Simulation summary

According to r2SCAN meta-GGA, a random solid solution of Cr0.062Zr0.938O2 in P21/c, no. 14 has an E_f of -3.62 eV atom⁻¹.
According to PBE0, the H_i–S_O center in wurtzite ZnO in P63mc, no. 186 has an E_b (energy cost of separating the pair) for S_O× + H_i• -> (S_O-H_i)• of 0.10 eV.
According to r2SCAN meta-GGA, a dilute Si dopant in orthorhombic Zr3RuO in Cmcm, no. 63 (remark: it replaces Ru; with a chemical potential of -1.31 eV for the replaced atom) has a solution energy E_sol (elemental solute reference) of -1.54 eV.
According to r2SCAN meta-GGA, the (001) surface plane of ThCr2Si2-type BaRu2As2 (outermost layer half a plane of Ba, subsurface As) has a scalar surface stress ½ Tr f (positive if tensile) of 0.6 N/m.